First-principles data

Compound	Symmetry	System	experimental value	Method	Remark	Result
GaAl7N8	Cm	Mo on Al's site, an ordered alloy, on the 4b site with 4 N neighbours at a mean 1.89 Å	-	HSE06	less sure for a partly filled d or f shell; the host's gap may be too narrow	transition level above valence band (0/-1) 4.36 eV; transition level below conduction band (0/-1) 0.87 eV
GeAsSe	Pnna	N on Se's site	-	r²SCAN+rVV10 with HSE06 band edges	this method missed its lab check	transition level above valence band (+1/0) 0.39 eV; transition level below conduction band (+1/0) 1.88 eV; transition level above valence band (0/-1) 0.77 eV; transition level below conduction band (0/-1) 1.50 eV
N on S's site in free-standing monolayer 2H-WS2	-	-	-	r²SCAN+rVV10 + spin-orbit coupling	such values missed their lab check	transition level above valence band (+1/0) -0.35 eV; transition level below conduction band (+1/0) 2.07 eV; transition level relative to the vacuum level (+1/0) -6.08 eV; transition level above valence band (0/-1) 0.67 eV; transition level below conduction band (0/-1) 1.04 eV; transition level relative to the vacuum level (0/-1) -5.05 eV
zinc-blende AlAs	F-43m	Sn on As's site	-	G0W0 from r²SCAN + r²SCAN relaxation energies	a charge may not be stable; not converged with the cell's size; not checked against measurements	transition level above valence band (+2/+1) 0.13 eV
gallium mononitride (GaN)	-	substitutional palladium on the gallium site (Pd(Ga)), net spin 2 μB at charge +1 and 3 μB at charge 0	-	HISS	this method missed its lab check	transition level above valence band (+1/0) 0.66 eV; transition level below conduction band (+1/0) 3.40 eV
tungstia (WO3)	No. 14	substitutional gadolinium on the tungsten site (Gd(W))	-	DD-RSH-CAM	4f levels left out	transition level above valence band (-1/-3) 2.29 eV; transition level below conduction band (-1/-3) 1.60 eV
beta-trisilicon tetranitride	No. 176	substitutional niobium on the silicon site (Nb(Si)), in its lowest form at each charge	-	DD-r²SCAN	not checked against measurements	transition level above valence band (+1/0) 3.04 eV; pressure coefficient of the transition level's height above the valence band (+1/0) 10 meV/GPa; pressure coefficient of the transition level's depth below the conduction band (+1/0) 4 meV/GPa
alpha-quartz SiO2	P3221	interstitial Na, net spin 1 μB at charge 0 and 0 μB at charge -1, in a metastable form at charge -1	-	r²SCAN	one charge is never the lowest (negative U); this method missed its lab check	transition level above valence band (0/-1) 5.74 eV; transition level below conduction band (0/-1) 0.87 eV
cristobalite-like germanium(IV) selenide	No. 122	substitutional tin on the germanium site (Sn(Ge))	-	DD-RSH-CAM	-	transition level above valence band (0/-2) 2.49 eV; transition level below conduction band (0/-2) 0.38 eV
hafnon (hafnium(IV) silicate)	-	interstitial tungsten (W(i))	-	r²SCAN with HSE06 band edges	a lower state may be missing; spin-orbit coupling matters here, and is left out; less sure for a partly filled d or f shell; a charge may not be stable; the host's gap may be too narrow	transition level above valence band (+1/0) 5.14 eV; transition level below conduction band (+1/0) 2.11 eV; transition level above valence band (0/-1) 5.24 eV; transition level below conduction band (0/-1) 2.00 eV; transition level above valence band (-1/-2) 5.45 eV; transition level below conduction band (-1/-2) 1.79 eV
Ge adatom on free-standing monolayer 2H-WSe2	-	-	-	dielectric-dependent range-separated hybrid r²SCAN	such values missed their lab check	transition level above valence band (0/-1) 2.59 eV; transition level below conduction band (0/-1) -0.01 eV; transition level relative to the vacuum level (0/-1) -3.18 eV
monoclinic hafnium(IV) oxide	No. 14	interstitial carbon (C(i)), net spin 0 μB at charge +2 and 1 μB at charge +1	-	HISS	this method missed its lab check	transition level above valence band (+2/+1) 4.13 eV; transition level below conduction band (+2/+1) 2.45 eV
diamond cubic Si	Fd-3m	Mn on Si's site, net spin 3 μB at charge 0 and 4 μB at charge -1	Si (Fd-3m): defect level below the conduction band = 0.43 eV (for Mn, acceptor, substitutional), defect level below the conduction band = 0.43 eV (for Mn, acceptor, 0/-, substitutional)	HISS	may be a broken-symmetry spin state; this method missed its lab check	transition level above valence band (0/-1) 0.76 eV; transition level below conduction band (0/-1) 0.66 eV
C	Fd-3m	Ca on C's site	-	r²SCAN with HSE06 band edges	the host's gap may be too narrow	transition level above valence band (+1/0) 1.71 eV; transition level below conduction band (+1/0) 3.59 eV; transition level above valence band (0/-1) 2.52 eV; transition level below conduction band (0/-1) 2.78 eV
interstitial Sn inside the layer in free-standing monolayer 1T-SnSe2	-	-	-	rev-vdW-DF2	depends on the cell's size; the same atoms are lower as another defect; such values missed their lab check	transition level above valence band (+1/0) 0.33 eV; transition level below conduction band (+1/0) 0.39 eV; transition level relative to the vacuum level (+1/0) -5.85 eV
zinc-blende Si0.5Ge0.5	-	defect pair of the silicon vacancy and substitutional boron on the germanium site (V(Si)–B(Ge)), an ordered alloy, in its lowest form at each charge	-	HSE06	not checked against measurements	transition level above valence band (+1/0) 0.16 eV; pressure coefficient of the transition level's height above the valence band (+1/0) -28 meV/GPa; pressure coefficient of the transition level's depth below the conduction band (+1/0) 11 meV/GPa
indium gallium zinc oxide (InGaZnO4)	No. 10	defect pair of a native oxygen interstitial and substitutional aluminum on the gallium site (O(i)–Al(Ga)), with its cations ordered, in its lowest form at each charge	-	DD-r²SCAN	not checked against measurements	transition level above valence band (+1/0) 1.25 eV; pressure coefficient of the transition level's height above the valence band (+1/0) -21 meV/GPa; pressure coefficient of the transition level's depth below the conduction band (+1/0) 44 meV/GPa
beta-gallium sesquioxide	No. 12	interstitial carbon (C(i)), net spin 1 μB at charge +3 and 0 μB at charge +2, in a metastable form at charge +2	-	r²SCAN	one charge is never the lowest (negative U); this method missed its lab check	transition level above valence band (+3/+2) 1.40 eV; transition level below conduction band (+3/+2) 1.62 eV
hexagonal lanthanum sesquioxide	No. 164	defect pair of the lanthanum vacancy and substitutional nitrogen on the oxygen site (V(La)–N(O)), in its lowest form at each charge	-	DD-r²SCAN	not checked against measurements	transition level above valence band (+2/+1) 2.64 eV; pressure coefficient of the transition level's height above the valence band (+2/+1) -27 meV/GPa; pressure coefficient of the transition level's depth below the conduction band (+2/+1) 30 meV/GPa
Si substitutional at the Se site of freestanding single-layer 1T-PtSe2	-	-	-	r²SCAN+rVV10 + spin-orbit coupling	such values missed their lab check	transition level above valence band (+1/0) -0.20 eV; transition level below conduction band (+1/0) 1.60 eV; transition level relative to the vacuum level (+1/0) -5.95 eV; transition level above valence band (0/-1) 1.31 eV; transition level below conduction band (0/-1) 0.09 eV; transition level relative to the vacuum level (0/-1) -4.44 eV
O_i defect in amorphous In-Zn oxide, cation ratio In:Zn = 2:1	-	at a site where it rests at charge 0 as a peroxide ion, with O bonded to In at 2.17 Å, In at 2.18 Å, and O bonded to In at 2.14 Å, In at 2.26 Å	-	r²SCAN	a learned potential made the glass; not checked against measurements, and a related check on crystals missed; one site in one model	transition level above valence band (0/-2) 0.47 eV
cubic strontium titanium trioxide	-	interstitial nickel (Ni(i))	-	HSE06	a lower state may be missing; less sure for a partly filled d or f shell; the host's gap is unsure; this method missed its lab check	transition level above valence band (+2/+1) 2.67 eV; transition level below conduction band (+2/+1) 0.66 eV
silicon carbodiimide nitride (Si2CN4)	No. 41	substitutional arsenic on the carbon site (As(C))	-	HSE06	a lower state may be missing; the host's gap may be too narrow; this method missed its lab check	transition level above valence band (0/-1) 1.94 eV; transition level below conduction band (0/-1) 3.87 eV
4H-SiC	P63mc	Cd on Si's site, on the hexagonal site of Si, net spin 2 μB at charge 0 and 1 μB at charge -1	-	r²SCAN	this method missed its lab check	transition level above valence band (0/-1) 0.67 eV; transition level below conduction band (0/-1) 1.94 eV
monoclinic zirconium(IV) oxide	-	interstitial palladium (Pd(i))	-	DD-RSH-CAM	a lower state may be missing; less sure for a partly filled d or f shell; this method missed its lab check	transition level above valence band (+2/+1) 3.60 eV; transition level below conduction band (+2/+1) 2.68 eV; transition level above valence band (+1/0) 4.00 eV; transition level below conduction band (+1/0) 2.29 eV
B20 ruthenium monosilicide	-	interstitial titanium (Ti(i))	-	DD-RSH-CAM + a hydrogenic model with r²SCAN's band mass	an unsure finite-size correction; a lower state may be missing; spin-orbit coupling matters here, and is left out; less sure for a partly filled d or f shell; a level near a band edge may be too shallow; this method missed its lab check	transition level above valence band (+1/0) 0.46 eV; transition level below conduction band (+1/0) 0.01 eV
Se vacancy in freestanding monolayer 1T-HfSe2	-	-	-	dielectric-dependent range-separated hybrid r²SCAN	a shallow level, mostly set by the cell's size; depends on the cell's size; such values missed their lab check	transition level above valence band (+2/+1) 1.19 eV; transition level below conduction band (+2/+1) 0.87 eV; transition level relative to the vacuum level (+2/+1) -5.30 eV; transition level above valence band (+1/0) 1.50 eV; transition level below conduction band (+1/0) 0.55 eV; transition level relative to the vacuum level (+1/0) -4.99 eV
rutile SnO2	P42/mnm	interstitial B	-	DD-RSH-CAM + a hydrogenic model with r²SCAN's band mass	a lower state may be missing; the host's gap may be too wide; this method missed its lab check	transition level above valence band (+3/+2) 3.92 eV; transition level below conduction band (+3/+2) 0.22 eV; transition level above valence band (+2/+1) 4.04 eV; transition level below conduction band (+2/+1) 0.10 eV; transition level above valence band (+1/0) 4.12 eV; transition level below conduction band (+1/0) 0.03 eV
alpha-GeSe	Pnma	Ta on Ge's site	-	HSE06	spin-orbit coupling matters here, and is left out; less sure for a partly filled d or f shell	transition level above valence band (0/-1) 1.04 eV; transition level below conduction band (0/-1) 0.33 eV
ordered PbZr0.5Ti0.5O3	No. 160	interstitial tungsten (W(i))	-	r²SCAN with HSE06 band edges	a lower state may be missing; spin-orbit coupling matters here, and is left out; less sure for a partly filled d or f shell; a charge may not be stable; the host's gap is unsure	transition level above valence band (+4/+3) 2.36 eV; transition level below conduction band (+4/+3) 1.52 eV; transition level above valence band (+3/+2) 2.54 eV; transition level below conduction band (+3/+2) 1.33 eV; transition level above valence band (+2/+1) 2.71 eV; transition level below conduction band (+2/+1) 1.16 eV
an adatom of B on free-standing monolayer 2H-MoS2	-	-	-	r²SCAN+rVV10	the same atoms are lower as another defect; such values missed their lab check	transition level above valence band (+1/0) 0.89 eV; transition level below conduction band (+1/0) 0.87 eV; transition level relative to the vacuum level (+1/0) -5.27 eV; transition level above valence band (0/-1) 1.85 eV; transition level below conduction band (0/-1) -0.09 eV; transition level relative to the vacuum level (0/-1) -4.31 eV
gallium monoarsenide (GaAs)	-	arsenic on the gallium site (As(Ga)), in its lowest form at each charge	-	HSE06	-	transition level above valence band (+1/0) 0.81 eV; pressure coefficient of the transition level's height above the valence band (+1/0) 17 meV/GPa; pressure coefficient of the transition level's depth below the conduction band (+1/0) 100 meV/GPa